Computed values

Within GGA-PBEsol, the band of the O-H stretch of hydrogen-bonded OH bonded to Si (the highest in wavenumber of 3 such; one mode per cell) at the reacting site after the step O-H* + SiMe3(NEt2) → O-SiMe2(NEt2)* + CH4 on OH-terminated amorphous SiO2 (4.1 OH nm⁻²) (1.5 nm² cell) (remark: one small patch, and a learned potential made the glass; the product may have lower forms) is found to have a mean length of the bonds involved in the stretch of 1.007 Å.